When Cl5 P4 S5 Ta1 (space group P-1, #2) is calculated with r2SCAN+rVV10, the formation energy relative to the convex hull is 0.0 meV/atom, the energy of cohesion is 3.75 eV per atom, the calculated density is 2.86 g/cc and the ΔH_f (incl. SOC) is -0.783 eV per atom.